[r²SCAN] ScZr4N (space group C2/c): colour CIELAB (L*) = 79, colour CIELAB (a*) = -1, colour CIELAB (b*) = 3, colour CIELAB (C*) = 3
[r²SCAN] BaCu3F9 (space group Amm2): mean Bader basin volume (Ba) = 27.5 Å³, mean Bader basin volume (Cu) = 8.1 Å³, mean Bader basin volume (F) = 14.0 Å³
[r²SCAN] Na2Cu2PuSe4 (space group C2/m): field gradient Vzz (Na) = 0.32 ×10²¹ V/m², field gradient's asymmetry (Na) = 0.64, quadrupole coupling size (Na) = 0.815 MHz, highest NQR line (Na) = 0.434 MHz, field gradient Vzz (Cu) = 1.14 ×10²¹ V/m², field gradient's asymmetry (Cu) = 0.67
[r2SCAN with spin–orbit coupling] C24H22ClNO3 (space group P1): r2SCAN gap with the coupling = 2.67 eV
[r²SCAN] Pd5Te (space group Cmmm): field gradient Vzz (Te) = 3.59 ×10²¹ V/m², field gradient's asymmetry (Te) = 0.44
[r²SCAN] YRh4CuGa2 (space group P4/mmm): states at the Fermi level per eV per atom of its element (Y 4d) = 0.15, states at the Fermi level per eV per atom of its element (Rh 4d) = 0.57, states at the Fermi level per eV per atom of its element (Cu 3d) = 0.25, states at the Fermi level per eV per atom of its element (Ga 4s) = 0.020, states at the Fermi level per eV per atom of its element (Ga 4p) = 0.16
[r²SCAN] ThPd (space group Pnma): resistivity times mean free path along worst axis = 18.4 ×10⁻¹⁶ Ω m²
[r2SCAN shifted to the HSE06 gap] Mg2OS (space group Pmmn): onset of direct absorption at 1 per μm = 4.73 eV, theoretical onset above band gap = 0.38 eV, onset of direct absorption at 10 per μm = 5.84 eV, direct absorption at 589 nm = 0.00 per μm, efficiency of an ideal solar cell 0.5 μm thick by direct absorption = 0.0 %
[r2SCAN+rVV10] Ca2CeN2 (space group R-3m): field gradient Vzz (Ca) = -1.48 ×10²¹ V/m², field gradient's asymmetry (Ca) = 0.00, quadrupole coupling size (Ca) = 1.46 MHz, highest NQR line (Ca) = 0.312 MHz, field gradient Vzz (N) = 0.60 ×10²¹ V/m², field gradient's asymmetry (N) = 0.00
[r²SCAN] Bi14O20(SeO4) (space group P1): energy of formation = -1.26 eV/atom
[r2SCAN+U] Mg2V3O8 (space group P6_3mc): mean spins with what they induce (V) = 1 μB
[r2SCAN+U shifted to the HSE06 gap] Ca2MnAsO6 (space group P21/m): refractive index at long wavelengths = 2.05, electronic permittivity = 4.22, refractive index at 589 nm = 2.12, birefringence at long wavelengths = 0.109, birefringence at 589 nm = 0.129, Abbe number = 20